Calculations on a recoiling Al atom in cubic aluminum arsenide AlAs (F-43m) (primary knock-on atom with 4 bonds to As, initial kinetic energy 17.2 eV, directed along [1 1 0.17], 28° from head-on with a bonded neighbor, aimed 0.5 Å wide of the Al atom 4.0 Å ahead, one 144-atom simulation at 0 K) with r²SCAN molecular dynamics yield an E<sub>kin</sub> of the PKA at 36.48 fs of 6.49 eV, an E<sub>kin</sub> of the PKA at 54.83 fs of 1.40 eV, an E<sub>kin</sub> of the PKA at 81.4 fs of 1.06 eV, an E<sub>kin</sub> of the PKA at 123.01 fs of 1.04 eV, an E<sub>kin</sub> of the PKA at 184.17 fs of 0.76 eV and an E<sub>kin</sub> of the PKA at 273.57 fs of 0.09 eV.
Calculations on the elementary step SiH<sub>2</sub>Cl<sub>2</sub>* → SiHCl<sub>2</sub>* + H* on the Ni/Si-terminated NiSi(111) surface precovered by 1.3 iPr-amd nm⁻² (1.54 nm² cell, iPr-amd: N,N'-diisopropylacetamidinate) with r²SCAN+rVV10//rev-vdW-DF2 (remark: the same calculation in rev-vdW-DF2 missed its lab check on clean surfaces' barriers; the saddle is mainly another motion than the bond's breaking; the clean surface's cell may differ in width) yield a change in transition-state energy from the clean surface, with both energies relative to the gas of -0.10 eV.
Calculations on a C atom (in C4H10N; bonded to 3 H and C; one of 2 alike) of the adsorbed product of the step SiH2(NEt2)2 → SiH2(NEt2)* + NEt2* on Ge(100)-p(2×2) (clean, buckled dimers) (adsorbate coverage of 0.78 per nm²) with r²SCAN on r²SCAN+rVV10 geometries (remark: the product may have lower forms) yield a ground-state Bader charge of C of -0.02 e, a QTAIM charge of C in the presence of the core hole, including the hole's charge of -1.09 e and an adsorbate Bader electron gain in the core-hole state (overstates charge transfer) of 0.26.
Calculations on 4H-SiC(000-1) with one H on each top C atom, after adsorbing 1.0 HF per nm² (0.98 nm² surface cell) with r²SCAN+rVV10 (remark: a rebuilt layer, which a real surface needn't reach; on the hexagonally stacked one of this polytype's two terraces; this method missed its lab check on level shifts) yield a ΔE<sub>vac</sub> vs. the unmodified surface (referenced to the potential deep in the slab) of 0.52 eV.
Calculations on a pair made of nitrogen replacing oxygen and titanium replacing hafnium in ordered Hf<sub>0.5</sub>Zr<sub>0.5</sub>O<sub>2</sub> (Pc) (polar orthorhombic phase, alternating Hf/Zr (001) layers, charge state +3, O site coordinated by 2 Hf (2.04–2.13 Å) and 1 Zr (2.17 Å)) with r2SCAN yield a Bader charge of one O atom 1.5 Å from the defect center of -0.84 e, a Bader charge of one O atom 1.8 Å from the defect center of -0.89 e, a Bader charge of one O atom 2.2 Å from the defect center of -1.30 e, a Bader charge of one O atom 2.5 Å from the defect center of -1.31 e, a Bader charge of one Hf atom 2.9 Å from the defect center of 2.62 e and a Bader charge of one Zr atom 3.0 Å from the defect center of 2.65 e.
Calculations on the reaction Si(OH)<sub>3</sub>-OH + F⁻ (Si–O cleavage, aq) (4 additional explicit waters, etchant concentration 1 mol/L, associative mechanism, alternative to the lowest-energy path located) with DLPNO-CCSD(T)/CBS//B3LYP-D4 plus ωB97M-V/SMD solvation (remark: this method missed its lab check) yield a free energy of activation ΔG<sub>act</sub> (25 °C, max. rise from reactants or any prior minimum) of 79.0 kJ mol⁻¹.
Calculations on the 4H polytype of SiC (P6₃mc) in which magnesium occupies 1.56% of the carbon sites (7.6×10²⁰ dopants per cm³) (neutral periodic dopants at a hexagonal site (4 Si neighbours), undoped r2SCAN lattice, m site symmetry, no spin-orbit) with r2SCAN (remark: not checked against measurements; another form is close in energy, and other methods may prefer it) yield a calculated mean energy of the third-lowest minority-spin impurity band in the gap (above the valence band edge) of 2.62 eV, a calculated bottom of the third-lowest minority-spin impurity band in the gap (above the valence band edge) of 2.48 eV, a calculated top of the third-lowest minority-spin impurity band in the gap (above the valence band edge) of 2.81 eV, a filling of the third-lowest minority-spin impurity band in the gap of 0.0 %, a share on Mg of the third-lowest minority-spin impurity band in the gap of 8 % and a share on Mg's neighbors of the third-lowest minority-spin impurity band in the gap of 41 %.
Calculations on H_i point defect near the interface of a-Al<sub>2</sub>O<sub>3</sub> on a-Si<sub>3</sub>N<sub>4</sub> (distance to interface 1 = 4.6 Å, in a-Al<sub>2</sub>O<sub>3</sub>, CN(O) = 1 at q = +1, CN(Al) = 1 at q = -1) with HSE06 (remark: one site in one model; its depth differs with its charge) yield a net spin moment, q = +1 of 0.00 Bohr magnetons, a H–O bond length, the shortest bond of the H atom, in charge state +1 of 0.970 angstrom and an intrinsic atomic orbital charge, H atom, q = +1 of 0.39 e.
Calculations on a pair made of aluminum replacing silicon and phosphorus replacing silicon in orthorhombic Si<sub>2</sub>N<sub>2</sub>O (Cmc2<sub>1</sub>) (charge +1, spin 1/2, about C1 symmetry, nucleus: Al with 1 O at 1.74 Å and 3 N at 1.79 to 1.92 Å, part of the defect, 1.92 Å from the atom with the most spin) with HSE06 (remark: the isotropic part lacks core polarization) yield a smallest-magnitude principal value of the ²⁷Al hyperfine tensor of -21.4 MHz, a principal ²⁷Al hyperfine coupling of second-largest magnitude of -23.1 MHz and a principal ²⁷Al hyperfine coupling of largest magnitude of -23.7 MHz.
With HSE06 on r²SCAN geometries, we obtain for an O atom (bonded to 1 In and 2 Ga; 3.37 Å from the defect) at an O vacancy holding two H (charge 0; as two H on metals; the missing O was bonded to 1 In, 1 Ga and 2 Zn; nearest metals Zn at 1.9 Å, Zn at 2.0 Å, In at 2.2 Å, Ga at 2.3 Å and Ga at 3.6 Å) in amorphous InGaZnO_x (In/Ga/Zn molar ratio 1/4/1) (remark: such values missed their lab check; a learned potential made the glass; includes a lasting rearrangement of the glass) a ¹⁷O C_Q of 5.66 MHz.
Calculations on the P vacancy at the P core of the 30° Shockley partial in InP (F-43m) (Burgers vector 1/6⟨112⟩, line along ⟨110⟩, glide plane (111), core structure: glide set, with its core atoms paired along the line, one defect per 16.7 Å of line) with r2SCAN yield a separation between the most favourable binding site and the centre of the dislocation core in charge state -1 of 0.6 angstrom and an excess Voronoi volume of its most stable site in the clean dislocation core, for charge state -1 of -4.3 %.
Calculations on the reactant complex of the gas-phase ligand exchange WH2F4 + BH3 → WH3F3 + BH2F (singlet) with r²SCAN-D4//ωB97X-D3(BJ) (remark: not checked against measurements) yield an enthalpy relative to the separated reactants at 298 K of -121.7 kJ mol⁻¹.
With r2SCAN, we obtain for a Zn atom (bonded to 4 O; 3.60 Å from the defect) at interstitial H (charge +1; as a hydroxyl; nearest metals Zn at 2.3 Å, Zn at 2.3 Å, Zn at 2.6 Å, Zn at 2.9 Å and In at 3.0 Å) in amorphous In-Zn oxide (In:Zn = 1:1) (remark: not checked against measurements; a learned potential made the glass; without the cell's charged background, about 0.2 eV higher per unit of positive charge; with the core hole its sign may differ) a Zn 1s BE shift (initial state only) vs. mean Zn BE of the defect-free film of 0.09 eV and an initial-state Zn 1s core-level binding energy shift relative to the same atom in the defect-free structure of -0.01 eV.
With HSE06-D3(BJ)//r²SCAN+rVV10, we obtain for the etch step Br2(g) → Br (on a further Si) + Br (on a further Si), with the surface's Si-Si parted, and Si-H formed (the first reaction of Br2 near the Si-Si back bond of (*Si)SiBr3; once the site has reacted with 2 HBr) on Si(100)-(2×1), with one H on each dimer atom (1.18 nm² cell) (remark: its k-points omit Γ, so the gap may be too wide) a calculated thin-slab bandgap (before the etch step, surface states included) of 2.24 eV, a pre-reaction highest occupied energy level of the slab with respect to vacuum of -5.80 eV, a lowest unoccupied level of the slab relative to the vacuum level before reaction of -3.57 eV and a calculated gap between the highest occupied and lowest unoccupied levels of the thin slab with adsorbed products, including surface states of 1.69 eV.
With HSE06 at r²SCAN's lattice, we obtain for C on B's site next to S on N's site in BN (F-43m) (charge +1, C3v symmetry) an average distance between the defect C atom and 3 neighboring N atoms of 1.459 angstrom.
Calculations on the etch step *ZnF + HF(g) → *ZnF-F + H (on 1 O), where F is shared with Zn and Zn (HF splitting its H-F bond) on fluorinated wurtzite ZnO(10-10) (11.9 F nm⁻²) (initial-state d(Zn–O) = 1.88, 1.93, 1.99 Å, d(Zn–F) = 2.05 Å, 1.34 nm² surface cell) with HSE06-D3(BJ)//r²SCAN+rVV10 (remark: the surface is metastable, as it has a lower form) yield a calculated thin-slab bandgap (before the etch step, surface states included) of 3.03 eV, a pre-reaction highest occupied energy level of the slab with respect to vacuum of -8.91 eV, a lowest unoccupied level of the slab relative to the vacuum level before reaction of -5.89 eV and a calculated gap between the highest occupied and lowest unoccupied levels of the thin slab with adsorbed products, including surface states of 2.97 eV.